First-principles data

compound	space group	system	theory	result	experiment
In4Se5	C2	-	r2SCAN+rVV10	density 5.72 g cm⁻³; energy above the convex hull of competing phases 5 meV/atom; cohesive energy 3.34 eV/atom	-
TlBaNbO4	No. 19	-	r2SCAN	density 6.20 g cm⁻³; energy above the convex hull of competing phases 29 meV/atom; cohesive energy 5.75 eV/atom	-
Ba4Al6WO16	I-4m2	-	r2SCAN	density 4.21 g cm⁻³; energy above the convex hull of competing phases 10 meV/atom; cohesive energy 6.29 eV/atom	-
RhVO4	No. 7	no spin	r2SCAN+U	density 5.95 g cm⁻³	-
TlGeTe2	No. 113	-	r2SCAN+rVV10	density 6.38 g cm⁻³; energy above the convex hull of competing phases 68 meV/atom; cohesive energy 2.99 eV/atom	-
YAlSi	No. 194	-	r2SCAN	density 3.97 g cm⁻³; energy above the convex hull of competing phases 18 meV/atom; cohesive energy 4.78 eV/atom; DOS at the Fermi level 0.15 per eV per atom	-
Ba2PbTiO6	No. 99	-	r2SCAN	density 7.20 g cm⁻³; energy above the convex hull of competing phases 8 meV/atom; cohesive energy 5.52 eV/atom	-
L10 MnPd	P4/mmm	-	r2SCAN	density 9.12 g cm⁻³; energy above the convex hull of competing phases -79 meV/atom; cohesive energy 4.21 eV/atom; DOS at the Fermi level 0.11 per eV per atom	-
ScGeTe3	No. 148	-	r2SCAN+rVV10	density 5.34 g cm⁻³; energy above the convex hull of competing phases -24 meV/atom; cohesive energy 3.91 eV/atom	-
MnTiSe2	No. 187	-	r2SCAN	density 5.80 g cm⁻³; energy above the convex hull of competing phases 144 meV/atom; cohesive energy 4.21 eV/atom; DOS at the Fermi level 0.16 per eV per atom	-
ZnTe	No. 216	-	r2SCAN	density 5.61 g cm⁻³; energy above the convex hull of competing phases -402 meV/atom; cohesive energy 2.44 eV/atom	density 5.641 g/cm³ (sphalerite type, 298 K, X-ray diffraction), cohesive energy 109 kcal/mol
Cu2ZnTi2Ta2O12	No. 34	-	r2SCAN+U	density 6.74 g cm⁻³; energy above the convex hull of competing phases 26 meV/atom	-
SiI2	R-3m	-	r2SCAN+D4	density 4.47 g cm⁻³; energy above the convex hull of competing phases 332 meV/atom	-
Li2VO3	No. 15	-	r2SCAN+U	density 3.12 g cm⁻³; energy above the convex hull of competing phases 12 meV/atom	-
PtB	P-3m1	-	r2SCAN	density 14.73 g cm⁻³; energy above the convex hull of competing phases 9 meV/atom; cohesive energy 6.14 eV/atom; DOS at the Fermi level 0.08 per eV per atom	PtB (hexagonal, P63/mmc): density 17.25 g/cm³ (theoretical density from lattice)
CrWO4	No. 12	-	r2SCAN	density 7.95 g cm⁻³; energy above the convex hull of competing phases -23 meV/atom; cohesive energy 6.15 eV/atom	-
YCo2Si2	C2/m	-	r2SCAN	density 6.00 g cm⁻³; energy above the convex hull of competing phases 142 meV/atom; cohesive energy 5.20 eV/atom; DOS at the Fermi level 0.60 per eV per atom	-
Li2Ta2TeO9	No. 161	-	r2SCAN	density 7.40 g cm⁻³; energy above the convex hull of competing phases 7 meV/atom; cohesive energy 5.74 eV/atom	-
NaInSb2	No. 113	-	r2SCAN+rVV10	density 4.48 g cm⁻³; cohesive energy 2.58 eV/atom	-
Ru2Ir	No. 194	-	PBEsol	density 16.06 g cm⁻³; DOS at the Fermi level 1.02 per eV per atom	-
VC	P63/mmc	-	r2SCAN	density 5.79 g cm⁻³; cohesive energy 6.68 eV/atom; DOS at the Fermi level 0.291 per eV per atom	VC (NaCl type, Fm-3m): cohesive energy 6.875 eV per atom; VC (cubic, Fm-3m): density 5.649 g/cm³
B9C2N9	No. 160	-	r2SCAN	density 3.50 g cm⁻³; energy above the convex hull of competing phases 109 meV/atom; cohesive energy 6.83 eV/atom	-
AuBi2	P-3m1	-	r2SCAN+rVV10	density 12.20 g cm⁻³; energy above the convex hull of competing phases 12 meV/atom; cohesive energy 2.92 eV/atom; DOS at the Fermi level 0.45 per eV per atom	-
Bi2CdSe4	No. 166	-	r2SCAN+D4	density 7.32 g cm⁻³; energy above the convex hull of competing phases 11 meV/atom	-